Formula & System & Theory & Remark & Result \\
\hline
the gas-phase protolysis Ga(C2H5)3 + HCl → Ga(C2H5)2Cl + C2H6 & - & PBE0-D3(BJ)//ωB97X-D3(BJ) & - & H(products) − H(reactants) at 298 K -160.9 kJ/mol \\
silylation channel of the gas-phase ZrF$_{4}$ + SiH$_{4}$ reaction leading to Zr(SiH$_{3}$)F$_{3}$ + HF & - & ωB97M-V//ωB97X-D3(BJ) & not checked against measurements & H(products) − H(reactants) at 298 K 227.7 kJ/mol; Gibbs free energy of the products relative to the reactants at 100 °C and 1 bar 219.2 kJ/mol; Gibbs free energy of the products relative to the reactants at 200 °C and 1 bar 217.2 kJ/mol; Gibbs free energy of the products relative to the reactants at 300 °C and 1 bar 215.1 kJ/mol; Gibbs free energy of the products relative to the reactants at 400 °C and 1 bar 212.9 kJ/mol \\
the gas-phase reaction Ru(C2H5)Cp(CO)2 + Si(OH)(NH2)3 → Ru(OSi(NH2)3)Cp(CO)2 + C2H6 & second reactant: a molecular model of a silanol on nitride; surface modeled: silicon nitride & PBE0-D3(BJ)//ωB97X-D3(BJ) & not checked against measurements & H(products) − H(reactants) at 298 K 6.1 kJ/mol \\
gas-phase oxidative addition Ir(Me-amd)(CO)2 + H2 → IrH2(Me-amd)(CO)2 & Me-amd: N,N'-dimethylacetamidinate & r²SCAN-D4//ωB97X-D3(BJ) & the same calculation in ωB97M-V missed its lab check on transition metals' reaction enthalpies & H(products) − H(reactants) at 298 K -20.7 kJ/mol \\